Simulation summary

With PET-OMAD-S+D3(BJ) (machine-learned potential), we obtain for Hf1 S6 Ti1 Zr1 (space group #8) (uniaxial strain ε = -1.2% along [010]) an energy relative to the unstrained cell of 1.127 meV/atom and a uniaxial stress, positive in tension of -1.576 GPa.
With GFN1-xTB (tight binding), we obtain for Al1 B3 P4 (space group #8) ((010) plane strained biaxially by -0.8%) an energy relative to the unstrained cell of 1.671 meV/atom and a mean in-plane stress, positive in tension of -2.370 GPa.
With PET-OMAD-S+D3(BJ) (machine-learned potential), we obtain for TeSe2 (space group C2) (-1.5% biaxial strain in the (010) plane) (remark: doubtful: it relaxed to a cell whose proportions differ from the given one's by over 8%) an energy relative to the unstrained cell of -10.60 meV/atom and a mean in-plane stress, positive in tension of -0.709 GPa.
Calculations on ordered Hg₀.₄Zn₀.₆S (space group #160) (uniaxial strain ε = -1% along [112̄0]) with r²SCAN yield an energy relative to the unstrained cell of 0.444 meV/atom and a uniaxial stress, positive in tension of -0.653 GPa.
Calculations on Sc3In3Al2N8 (space group P2/m) (-3% uniaxial strain along [010]) with PET-OMAD-S (machine-learned potential) yield an energy relative to the unstrained cell of 10.83 meV/atom and a uniaxial stress, positive in tension of -10.82 GPa.
Calculations on Ca1 I1 N1 Sr1 (space group #164) ((0001) plane strained biaxially by -0.5%) with GGA-PBEsol yield an energy relative to the unstrained cell of 0.460 meV/atom and a mean in-plane stress, positive in tension of -0.620 GPa.
Calculations on Cu4 Sn1 (space group #87) ((001) plane strained biaxially by +0.8%) with PET-MAD-S 1.6 (machine-learned potential) yield an energy relative to the unstrained cell of 0.360 meV/atom and a mean in-plane stress, positive in tension of 0.335 GPa.
Calculations on Al1 In1 Te3 (space group #11) ([010]–[001] shear strain: +2.4%) with MACE-MPA-0+D3(BJ) (machine-learned potential) yield an energy relative to the unstrained cell of 0.454 meV/atom and a shear stress of 0.186 GPa.
With GFN1-xTB (tight binding), we obtain for beta-silicon nitride (uniaxial strain ε = -1.5% along [112̄0]) an energy relative to the unstrained cell of 1.825 meV/atom and a uniaxial stress, positive in tension of -3.416 GPa.
Calculations on Au1 C2 K1 (space group #131) ((001) plane strained biaxially by +2.4%) with PET-OMat-S (machine-learned potential) yield an energy relative to the unstrained cell of 17.36 meV/atom and a mean in-plane stress, positive in tension of 4.203 GPa.
With GGA-PBEsol, we obtain for wurtzite-kesterite copper zinc silicon sulfide (+2% [100] uniaxial strain, lateral dimensions fixed) an energy relative to the unstrained cell of 3.821 meV/atom and a uniaxial stress, positive in tension of 3.437 GPa.
Calculations on Cl1 H1 S1 Zr1 (space group #160) (+2.4% [11̄00] uniaxial strain, lateral dimensions fixed) with r²SCAN+D3(BJ) yield an energy relative to the unstrained cell of 5.199 meV/atom and a uniaxial stress, positive in tension of 3.981 GPa.
With r²SCAN, we obtain for ordered Rb₂Se₀.₅Te₀.₅ (space group #166) ((112̄0) plane strained biaxially by -3.6%) an energy relative to the unstrained cell of 8.810 meV/atom and a mean in-plane stress, positive in tension of -0.845 GPa.
With PET-OMAD-S (machine-learned potential), we obtain for ordered Ge₀.₂₅Si₀.₇₅ (space group #156) ((0001) plane strained biaxially by +2.4%) an energy relative to the unstrained cell of 13.59 meV/atom and a mean in-plane stress, positive in tension of 4.238 GPa.
With PET-OMat-S (machine-learned potential), we obtain for Ag1 Co2 Zr2 (space group #71) ((001) plane strained biaxially by +1.5%) an energy relative to the unstrained cell of 4.332 meV/atom and a mean in-plane stress, positive in tension of 2.695 GPa.
Calculations on Cu2 Se3 Sn1 Te1 Zn1 (space group #8) ((001) plane strained biaxially by +1.2%) with PET-MAD-S 1.6 (machine-learned potential) yield an energy relative to the unstrained cell of 1.466 meV/atom and a mean in-plane stress, positive in tension of 0.771 GPa.